DFT results

At the PBEsol level, a (001)-oriented surface of ullmannite-type PdSbS (film thickness 9.4 Å) shows an electronic DOS in a window of about ±0.2 eV centered on the Fermi energy of 0.441 states/eV per atom.